Calculated properties

| Compound | Symmetry | Case | Method | Remark | Maximum zone-center phonon frequency (no LO-TO splitting) [cm^-1] |
|---|---|---|---|---|---|
| Nb5VMo2 | C2 | -1.5% [100] uniaxial strain | PBEsol | without LO-TO splitting | 251 |